{"compound": "RbTeF7", "space_group": "R3m", "method": "DFT-PBE", "magnetic moment [μB per atom]": 0.00}
{"compound": "AgIn3Te5", "space_group": "No. 1", "method": "DFT-HSE06", "magnetic moment [μB per atom]": 0.00}
{"compound": "BeFe4V2Zn", "space_group": "No. 166", "method": "DFT-PBEsol", "magnetic moment [μB per atom]": 0.21}
{"compound": "CsKHg2F6", "space_group": "P63/mmc", "method": "DFT-r2SCAN", "magnetic moment [μB per atom]": 0.00}
{"compound": "Bi2S3Se2Sn2", "space_group": "No. 164", "method": "r²SCAN+rVV10", "magnetic moment [μB per atom]": 0.00}
{"compound": "BaTa2O6 (barium metatantalate)", "space_group": "No. 162", "method": "DFT-r2SCAN", "magnetic moment [μB per atom]": 0.00}
{"compound": "CaHgO2", "space_group": "No. 166", "method": "HSEsol", "magnetic moment [μB per atom]": 0.00}
{"compound": "ZrGe (zirconium monogermanide)", "space_group": "No. 225", "method": "DFT-PBE", "magnetic moment [μB per atom]": 0.00}
{"compound": "AuTm", "space_group": "No. 63", "method": "DFT-PBE", "remark": "4f moments left out", "magnetic moment [μB per atom]": 0.00}
{"compound": "BFeLiO3", "space_group": "No. 176", "method": "r²SCAN+U", "magnetic moment [μB per atom]": 0.00}
{"compound": "NaO4Rb2V", "space_group": "No. 36", "method": "DFT-r2SCAN", "magnetic moment [μB per atom]": 0.00}
{"compound": "BiBr6NaRb2", "space_group": "No. 225", "method": "r²SCAN+rVV10", "magnetic moment [μB per atom]": 0.00}
{"compound": "Li2MgHg", "space_group": "F-43m", "method": "DFT-r2SCAN", "magnetic moment [μB per atom]": 0.00}
{"compound": "OsU", "space_group": "No. 194", "method": "DFT-r2SCAN", "magnetic moment [μB per atom]": 0.94}
{"compound": "InTiCl3", "space_group": "C2/c", "method": "r²SCAN+U+rVV10", "magnetic moment [μB per atom]": 0.00}
{"compound": "AgCd2F14Ti2", "space_group": "No. 4", "method": "r²SCAN+U", "magnetic moment [μB per atom]": 0.00}
{"compound": "Al3Br3I12La2", "space_group": "No. 5", "method": "DFT-r2SCAN", "magnetic moment [μB per atom]": 0.00}
{"compound": "Li2MnSnSe4", "space_group": "I-4", "method": "r²SCAN+rVV10", "magnetic moment [μB per atom]": 0.00}
{"compound": "BrFeI5Th", "space_group": "No. 2", "method": "r²SCAN+U", "magnetic moment [μB per atom]": 0.00}
{"compound": "SrGa2Se4 (strontium selenogallate)", "space_group": "No. 125", "method": "DFT-PBE", "magnetic moment [μB per atom]": 0.00}
{"compound": "CaPdSr", "space_group": "No. 160", "method": "DFT-r2SCAN", "magnetic moment [μB per atom]": 0.00}
{"compound": "K2Hf2O5", "space_group": "Fddd", "method": "DFT-PBE", "magnetic moment [μB per atom]": 0.00}
{"compound": "Cs4I2O", "space_group": "No. 139", "method": "DFT-PBE", "magnetic moment [μB per atom]": 0.00}
{"compound": "calcite-type gallium borate", "method": "r²SCAN0", "magnetic moment [μB per atom]": 0.00}
{"compound": "MnO7W2", "space_group": "No. 148", "method": "r²SCAN+U", "magnetic moment [μB per atom]": 0.00}
{"compound": "K2Pt4RbTl3", "space_group": "No. 65", "method": "DFT-r2SCAN", "magnetic moment [μB per atom]": 0.00}
{"compound": "As2Fe3O12Sb", "space_group": "No. 1", "method": "r²SCAN+U", "magnetic moment [μB per atom]": 0.00}
{"compound": "RbInSe2 (rubidium indium diselenide)", "space_group": "No. 140", "method": "HSEsol", "magnetic moment [μB per atom]": 0.00}
{"compound": "BiBr3S2Sn2", "space_group": "No. 63", "method": "r²SCAN+rVV10", "magnetic moment [μB per atom]": 0.00}
{"compound": "BiRhTb", "space_group": "No. 186", "method": "DFT-r2SCAN", "remark": "4f moments left out", "magnetic moment [μB per atom]": 0.00}
{"compound": "VPd2", "space_group": "Immm", "method": "DFT-PBE", "magnetic moment [μB per atom]": 0.00}
{"compound": "F4NiV", "space_group": "No. 119", "method": "r²SCAN+U", "magnetic moment [μB per atom]": 0.00}